First-principles data

crystal; space group; functional; remark; result
Pt2B; No. 58; HISS; -; computed band gap 0.00 eV
TaNbTiSi6; No. 3; hybrid DFT (HSE06); -; volume 14.2 Å³/atom
Y2Fe2CSi2; No. 12; PET-OMat-S (machine-learned potential); without LO-TO splitting; top optical phonon 865 cm-1
In7As6Sb; No. 160; DFT (r2SCAN); without LO-TO splitting; top optical phonon 226 cm-1